Calculated properties

YInO3 (Cm)
functional: r²SCAN+D3(BJ)-ATM
conduction-band effective mass: 0.35 m₀

CdCu4O5 (I-4m2)
functional: mTASK
theoretical bandgap energy: 0.00 eV

Ba4SeS2Te (Pmmm, No. 47)
functional: hybrid DFT (HSE06)
cell volume per atom: 36.7 Å³ per atom

CrRbSe2 (R3m, No. 160)
functional: DFT (r2SCAN)
theoretical bandgap energy: 1.13 eV

AlNaO2 (I-42d, No. 122)
functional: revTPSS
theoretical bandgap energy: 4.19 eV

Zn2Ni5FeC2 (I4/mmm, No. 139)
functional: DFT-PBEsol
cell volume per atom: 10.2 Å³ per atom

InGa4N2As3 (R3m)
functional: r²SCAN+D3(BJ)
cell volume per atom: 18.7 Å³ per atom

Rb4TeHI (I4mm, No. 107)
functional: DFT (r2SCAN)
remark: doubtful
directionally averaged hole effective mass (harmonic mean): 1.340 m₀

CaOF (C2/m, No. 12)
functional: DD-RSH-CAM
theoretical minimum direct band gap: 9.554 eV

ScSb3STe5 (Pm, No. 6)
functional: MACE-MPA-0+D3(BJ) (machine-learned potential)
lowest zone-centre optic mode frequency (negative when imaginary): 41.46 1/cm

Sc2Fe3Ir (R-3m)
functional: hybrid DFT (HSE06)
remark: doubtful
lowest zone-centre optic mode frequency (negative when imaginary): 145.9 1/cm

Pd2ZrO6 (P-31m, No. 162)
functional: DFT (r2SCAN)
lowest zone-centre optic mode frequency (negative when imaginary): 196.7 1/cm
⟨ε_∞⟩: 8.739
directionally averaged long-wavelength refractive index: 2.956

Au2FeMn3C2 (Pm, No. 6)
functional: PET-OMat-S (machine-learned potential)
polycrystalline transverse sound velocity: 2.360 km s⁻¹
Debye temperature (elastic): 345.2 K

Ga2CoY (Cmcm, No. 63)
functional: DFT (LDA)
remark: doubtful: it includes the strain energy of another functional's geometry
heat of formation: -0.61 eV per atom

Ge2BiNbO6 (R3, No. 146)
functional: r²SCAN+rVV10
remark: without LO-TO splitting
highest Γ-point phonon frequency: 707 1/cm

FePtPdCu (F222)
functional: DFT-PBEsol
density of states within about 0.4 eV of the Fermi energy: 0.563 states/eV per atom
spin polarisation in the vicinity of the Fermi level: -39.02 %
largest local magnetic moment (spin contribution): 3.179 Bohr magnetons

AlPdMg4 (I422, No. 97)
functional: hybrid DFT (HSE06)
lowest zone-centre optic mode frequency (negative when imaginary): 113.2 1/cm

Ti2V3CN4 (P-6m2), on the lattice of Ti2Nb3CN4
functional: PBEsol+SOC
density of states within about 0.2 eV of the Fermi energy: 0.550 states/eV per atom
largest local magnetic moment (spin contribution): 0.418 Bohr magnetons
largest magnitude of the atomic orbital moment μ_L: 0.008 Bohr magnetons

PdKCsSi2 (P-6m2, No. 187)
functional: MACE-MPA-0 (machine-learned potential)
lowest zone-centre optic mode frequency (negative when imaginary): -26.79 1/cm

Na (Im-3m)
functional: DFT (r2SCAN)
electrical resistivity at 300 K: 3.1 μΩ cm
experiment: resistivity = 4.2 μΩ cm (DC)

delafossite ScCuO2 (R-3m), +1% biaxial strain in the (11-20) plane
functional: MACE-MPA-0 (machine-learned potential)
lowest zone-centre optic mode frequency (negative when imaginary): 124.1 1/cm

Sr4Sb2O (I4mm, No. 107)
functional: DD-RSH-CAM
theoretical bandgap energy: 1.81 eV

Cd2Be2STe3 (P-4m2, No. 115)
functional: DFT (r2SCAN)
cell volume per atom: 26.0 Å³ per atom

AlB4N5 (I-4m2, No. 119), -1% uniaxial strain along [110]
functional: GW (G₀W₀@r²SCAN)
theoretical bandgap energy: 4.69 eV